InGaZnO4 in a low-density amorphous state at 5.53 g/cm³, O atom (bonded to 1 In, 1 Ga and 2 Zn; to 1 In, 1 Ga and 1 Zn without the defect; 2.87 Å from the defect) at an O vacancy holding one H (charge -1; as H on metal; the missing O was bonded to 2 In, 1 Ga and 1 Zn; nearest metals Zn at 1.6 Å, In at 2.0 Å, In at 2.7 Å, Ga at 3.3 Å and Zn at 3.4 Å) by HSE06 on r2SCAN geometries (remark: such values missed their lab check; a learned potential made the glass; metals trap two of the electrons, and in HSE06 such forms are almost never as stable as charge +1; includes a lasting rearrangement of the glass) → ¹⁷O QCC (C_Q) -3.47 MHz
amorphous InGaZnO_x (In/Ga/Zn molar ratio 3/1/1), O atom (bonded to 2 In and 1 Ga; 2.37 Å from the defect) at interstitial H (charge -1; as H on metal; nearest metals In at 1.8 Å, Ga at 1.8 Å, In at 3.1 Å, Ga at 3.1 Å and In at 3.4 Å) by HSE06 on r2SCAN geometries (remark: such values missed their lab check; a learned potential made the glass; usually not the lowest form at this charge) → ¹⁷O QCC (C_Q) 5.88 MHz